| Crystal | Symmetry | Functional | Average distance from the In site to its 5 nearest neighbors [Å] |
|---|---|---|---|
| monoclinic LaY2Co4In2 | C2/m, monoclinic | DFT-r2SCAN | 2.678 |